Pnma NiSi(001) on R-3m Ge4As2Te7(0001) by r²SCAN+rVV10 with HSE06 band edges (remark: this method failed a lab check: a barrier's change between two metals on one substrate) => Schottky barrier Φ$_p$ 0.0533 eV
Cmcm BaPd(010)/P$\bar{4}$m2 AlInP$_2$(100) [zincblende (110)] interface by r²SCAN+rVV10 => closest atomic contact across the interface 2.33 angstrom, interfacial dipole -2.64 eV
SnSe2 on WSe2 by r²SCAN+rVV10 with HSE06 band edges => conduction band lineup (SnSe$_2$ measured from WSe$_2$) -1.49 eV
F$\bar{4}$3m boron arsenide (111)A/P$\bar{3}$m1 praseodymium(III) oxide (0001) interface, coincidence cell 2 by r²SCAN+rVV10 => ideal work of separation 1.91 J m-2, closest atomic contact across the interface 1.43 angstrom, interfacial dipole 0.601 eV
I4/mmm indium(110)/Pmmn ruthenium diboride (001) interface, coincidence cell 2 by r²SCAN+rVV10 => ideal work of separation 2.55 J m-2, closest atomic contact across the interface 2.38 angstrom, CPD 0.520 eV
P63/mmc Mo2GaC(0001) on P42/mnm MgF2(101), fit 4 by r²SCAN+rVV10 => closest atomic contact across the interface 2.20 angstrom, interfacial dipole 0.638 eV
Fm$\bar{3}$m Co$_2$FeGa(100)/P$\bar{3}$m1 barium magnesium niobate (01$\bar{1}$1) interface by r²SCAN+rVV10 (remark: this method failed a lab check: work of separation) => ideal work of separation 3.14 J m-2
Pnma tin selenide (100)/F$\bar{4}$3m zinc selenide (110) heterojunction by r²SCAN+rVV10 with HSE06 band edges => valence band lineup (SnSe measured from ZnSe) 1.41 eV, conduction band lineup (SnSe measured from ZnSe) 0.0492 eV
copper tungsten sulfide/MoSi$_2$N$_4$ van der Waals heterostructure by HSE06 with r²SCAN's spin-orbit shift => calculated energy gap of MoSi$_2$N$_4$ 2.40 eV, calculated energy gap of Cu$_2$WS$_4$ 2.48 eV
R$\bar{3}$m RbTmO$_2$(0001)/R3m indium monoselenide (0001) heterojunction by r²SCAN+rVV10 with HSE06 band edges (remark: 4f levels left out) => valence band lineup (RbTmO$_2$ measured from InSe) 0.690 eV, conduction band lineup (RbTmO$_2$ measured from InSe) 4.68 eV
Fm$\bar{3}$m silver(100)/Pnnm iron diphosphide (101) by r²SCAN+rVV10 with HSE06 band edges (remark: this method failed a lab check: a barrier's change between two metals on one substrate) => Schottky barrier Φ$_n$ 0.836 eV, Schottky barrier Φ$_p$ 0.778 eV
Fm-3m BaO(100) on Fm-3m ZrO2(110) by r²SCAN+rVV10 => ideal work of separation 1.42 J m-2, closest atomic contact across the interface 2.04 angstrom, interfacial dipole -2.04 eV